{"formula": "Ti3Ni3Al2", "sg": "Pm", "xc": "r2SCAN", "calculated energy band gap [eV]": 0.0}
{"formula": "GeSi2O6", "sg": "C2", "case": "+1.6% [001] uniaxial strain", "xc": "PBE0", "calculated energy band gap [eV]": 7.2}
{"formula": "Cd2AsI", "sg": "P-6m2", "case": "at 2 GPa", "xc": "PBEsol", "calculated energy band gap [eV]": 0.0}
{"formula": "Sc2Al3BN6", "sg": "P3m1", "xc": "vdW-DF2", "calculated energy band gap [eV]": 2.5}
{"formula": "CuAu-ordered copper indium selenide", "xc": "rSCAN", "calculated energy band gap [eV]": 0.0, "observed": "CuInSe2 (phase not stated): band gap 1.04 eV (direct, p-type)"}
{"formula": "Ni2CuSn", "sg": "P3m1", "case": "-3% biaxial strain parallel to (0001)", "xc": "r2SCAN", "calculated energy band gap [eV]": 0.0}
{"formula": "Pt3Au", "sg": "Pm-3m", "case": "lattice parameters set to Ni3Au values", "xc": "WC", "calculated energy band gap [eV]": 0.0}
{"formula": "CsZnBr3", "sg": "P63/mmc", "xc": "PBEsol", "calculated energy band gap [eV]": 3.2}